## SiHCl2 adsorbed on Si-terminated MnP-type RhSi(011) (axes b < a < c) precovered with 4.4 PF3 per nm², cell cross-section 1.58 nm^2
rev-vdW-DF2 results
Bader charge on the adsorbate (net): 0.02 e
ΔΦ_ads: -0.11 eV
maximum harmonic vibrational wavenumber of the adsorbate: 2230 cm^-1

## subsurface carbon occupying an interstitial position in Al-terminated Al3Ta(110), 1.4 C/nm², most stable site at a depth of 2.15–5 Å
rev-vdW-DF2 results
vibrational wavenumber of C in the frozen host (lowest of its three modes): 438 cm^-1
middle of the three vibrational frequencies of C (host atoms fixed): 674 cm^-1
highest of three vibrational eigenfrequencies with only the C atom free to move: 754 cm^-1